LAK on r2SCAN geometries predicts that a Zn atom (bonded to 4 O; 3.63 Å from the defect) at an O vacancy (charge +2; the missing O was bonded to 2 In and 2 Zn; nearest metals In at 2.2 Å, Zn at 2.2 Å, In at 2.3 Å, Zn at 2.8 Å and Zn at 3.4 Å) in amorphous In-Zn-O with In:Zn = 1:2 (remark: such values missed their lab check; a learned potential made the glass) has a zinc-67 quadrupolar coupling C_Q of 15.6 MHz.
HSE06 on r2SCAN geometries predicts that a Zn atom (bonded to 4 O; 3.91 Å from the defect) at interstitial H (charge +1; as a hydroxyl; nearest metals Zn at 2.3 Å, Zn at 2.4 Å, In at 2.7 Å, Zn at 2.9 Å and Zn at 3.2 Å) in amorphous In-Zn oxide (In:Zn = 1:3) (remark: such values missed their lab check; a learned potential made the glass; includes a lasting rearrangement of the glass) has a zinc-67 quadrupolar coupling C_Q of 17.3 MHz.